Simulation summary

At the r²SCAN on r²SCAN+rVV10 geometries level, a freestanding (001)-oriented ZrO<sub>2</sub> thin film 6 cation layers thick, cut from the ferroelectric orthorhombic Pca2_1 phase (P along [001], 1×2 supercell, 2 each of OH⁻ on the (+) polar surface and H⁺ on the (−) polar surface, Zr-site doping with 2 Nd plus 1 O vacancy per 53 Å² supercell, Nd in cation layer 1 counted from the (−) surface) (remark: not checked against measurements) shows a solution energy of Nd taking up hexagonal Nd<sub>2</sub>O<sub>3</sub> and giving off monoclinic ZrO<sub>2</sub> of -0.522 eV per Nd.